Computed values

(10-11) RhPd surface [R-3m, no. 166], 9.3 Å thick layer by DFT (PBEsol) => calculated Eg 0.00 eV